Computed values

According to Meep, on r2SCAN with the gap of HSE06, half-Heusler ZrNiGe has an extinction ratio of the wire grid at 365 nm of 51.9 dB and a wire grid polarizer transmission (365 nm) of 54 %. According to r2SCAN+rVV10, a (101̄)-oriented surface of ordered Cs₂Te₁.₅S₁.₅ in P1, no. 1 has an E_surf of 0.3 J m-2.